Simulation summary

Within PBEsol, a 3-atom Sb cluster on bare Ti-terminated TiN(111) (lowest form found, unreacted with the surface) (remark: the same calculation in r2SCAN+rVV10 missed its lab check; includes a change of the slab's own moment; the slab's magnetism may be an artefact) is found to have an energy per atom to break the cluster up completely into isolated adatoms on the surface of 0.06 eV, an energy required to detach a single atom from the cluster onto the bare surface as an isolated adatom of 0.13 eV and a binding energy per atom relative to free atoms (positive = bound) of 5.10 eV.
Within HSE06+D3(BJ)//r²SCAN+rVV10, a supported Sb cluster of 2 atoms on α-SiO$_2$(101) (cristobalite) with 4.9 single SiOH/nm² (lowest form found, unreacted with the surface) (remark: the same calculation in r2SCAN+rVV10 missed its lab check) is found to have an energy per atom to break the cluster up completely into isolated adatoms on the surface of 1.39 eV, an energy required to detach a single atom from the cluster onto the bare surface as an isolated adatom of 2.77 eV and a binding energy per atom relative to free atoms (positive = bound) of 1.69 eV.
Within PBEsol, W_3 on clean Si(100)-p(2×2) with buckled dimers (lowest form found, unreacted with the surface) (remark: the same calculation in r2SCAN+rVV10 missed its lab check; may include a change of the surface itself; an atom lies within the surface; a cluster reacted with the surface in this method; the flat form isn't level) is found to have an energy per atom to break the cluster up completely into isolated adatoms on the surface of 0.54 eV.